## Sr2CaPN [P4/mmm]
HSE06 results
electronic permittivity: 7.11
refractive index: 2.67
birefringence: 0.158
reflectance below the gap: 0.207
electronic polarisability: 19.3 Å³ per formula unit

## NbLa₂KO₆ [#12], conduction electrons
HSE06 + spin-orbit coupling results
highest power factor over relaxation time (300 K): 7.6 ×10¹⁰ W/(m K² s)
highest power factor over relaxation time (600 K): 13 ×10¹⁰ W/(m K² s)
highest power factor over relaxation time (900 K): 16 ×10¹⁰ W/(m K² s)

## Ti₃Se [#63]
r²SCAN results
rms displacement along one axis at 298 K (Ti): 0.073 Å
rms displacement along one axis at 298 K (Se): 0.066 Å

## ordered CdTe₀.₇₅S₀.₂₅ [#25], mobile holes (h⁺)
r2SCAN + spin-orbit coupling results
remark: The undoped crystal's own electrons and holes change the coefficient by 10 μV/K or more up to 10¹⁸ per cm³ at 900 K, and the second set's often at heavier doping and lower temperature too. Those values hang on the gap, and on giving electrons and holes the same relaxation time. r2SCAN usually makes a gap too narrow. HSE06 gives these bands a gap of 1.15 eV
highest power factor over relaxation time (300 K): 5.7 ×10¹⁰ W/(m K² s)
highest power factor over relaxation time (600 K): 15 ×10¹⁰ W/(m K² s)
highest power factor over relaxation time (900 K): 24 ×10¹⁰ W/(m K² s)